DFT results

compound  symmetry  case  functional  remark  result
Cu2O  Pn-3m, cubic  uniaxial strain ε = -3% along [111]  PET-OMat-S (machine-learned potential)  -  softest optical mode frequency at q = 0 (negative if unstable) 35.56 1/cm
Li2BaMgP2O8  P-3m1, trigonal  -  SevenNet-0+D3(BJ) (machine-learned potential)  -  softest optical mode frequency at q = 0 (negative if unstable) -188.0 1/cm
trigonal Te  P3221, trigonal  uniaxially strained by -4.5% along [1-100], zero transverse strain  PET-OMat-S+D3(BJ) (machine-learned potential)  -  softest optical mode frequency at q = 0 (negative if unstable) 78.44 1/cm
LiOsCa2O6  Fm-3m, cubic  -  DFT (PBE)  -  softest optical mode frequency at q = 0 (negative if unstable) -194.2 1/cm
MoRhCo2  P3m1  -  SevenNet-0 (machine-learned potential)  -  softest optical mode frequency at q = 0 (negative if unstable) 52.37 1/cm
Tl3SbS3  R3m, rhombohedral  -  DFT (PBEsol)  -  softest optical mode frequency at q = 0 (negative if unstable) 32.76 1/cm
TaWMoS6  -  two-dimensional crystal, ε_biax = +2.4% in plane  DFT (PBEsol)  -  softest optical mode frequency at q = 0 (negative if unstable) 88.67 1/cm
TiMoCN  R3m, rhombohedral  -  PET-MAD-S 1.6 (machine-learned potential)  -  softest optical mode frequency at q = 0 (negative if unstable) 155.9 1/cm
CaCN2  R-3m, rhombohedral  -  DFT (PBEsol)  -  softest optical mode frequency at q = 0 (negative if unstable) 249.1 1/cm
Cd3ZnS4  P-43m, cubic  +4.5% [001]/[110] shear strain  DFT (PBEsol)  -  softest optical mode frequency at q = 0 (negative if unstable) 53.11 1/cm
Cu4Br3Cl  Pm-3m  -  DFT (PBEsol)  -  softest optical mode frequency at q = 0 (negative if unstable) -45.27 1/cm
MgAl2TiO6  P4/mmm, tetragonal  -  rigid-ion Morse (force field)  -  softest optical mode frequency at q = 0 (negative if unstable) -247.2 1/cm
3R-WS2  R3m  -2% biaxial strain in the (10-10) plane  GFN1-xTB (tight binding)  -  softest optical mode frequency at q = 0 (negative if unstable) 311.1 1/cm
ZrBeSi  P63/mmc, hexagonal  -3% (11-20) biaxial strain  DFT (PBEsol)  -  softest optical mode frequency at q = 0 (negative if unstable) 192.9 1/cm
Ir2ZnB2  I4/mmm, tetragonal  -1.2% (001) biaxial strain  PET-OMAD-S+D3(BJ) (machine-learned potential)  -  softest optical mode frequency at q = 0 (negative if unstable) 137.6 1/cm
AgMnSi  F-43m, cubic  -  SevenNet-l3i5 (machine-learned potential)  -  softest optical mode frequency at q = 0 (negative if unstable) 142.3 1/cm
K2Mg3Ga3  R3m, rhombohedral  -  PET-MAD-S 1.6 (machine-learned potential)  -  softest optical mode frequency at q = 0 (negative if unstable) 62.25 1/cm
LiBSe2  P3m1, trigonal  -1.5% (0001) biaxial strain  revPBE+D3(BJ)  -  softest optical mode frequency at q = 0 (negative if unstable) 56.86 1/cm
B4N3P  Cm, monoclinic  -  GFN1-xTB (tight binding)  -  softest optical mode frequency at q = 0 (negative if unstable) 283.5 1/cm
matlockite-type CaHBr  -  +2% (001) biaxial strain  r2SCAN+D3(BJ)  -  softest optical mode frequency at q = 0 (negative if unstable) 89.26 1/cm
InAuO  Cmme, orthorhombic  -  SevenNet-l3i5 (machine-learned potential)  doubtful: it relaxed to a cell whose proportions differ from the given one's by over 8%  softest optical mode frequency at q = 0 (negative if unstable) -30.03 1/cm
YScInN3  P3m1, trigonal  -  DFT (PBEsol)  -  softest optical mode frequency at q = 0 (negative if unstable) 104.7 1/cm; relative permittivity ε_r (electronic contribution, averaged over directions) 9.399; n_avg (long-wavelength limit, mean over directions) 3.066
TaNbCo6  P4/mmm  -  SevenNet-0 (machine-learned potential)  -  softest optical mode frequency at q = 0 (negative if unstable) 98.26 1/cm
LiMg7  P-6m2, hexagonal  +1% (0001) biaxial strain  DFT (PBEsol)  -  softest optical mode frequency at q = 0 (negative if unstable) 97.60 1/cm